DFT results

crystal; symmetry; theory; bulk modulus [GPa]
CeLaTa2Te2; P4mm; SevenNet-l3i5 (machine-learned potential); 68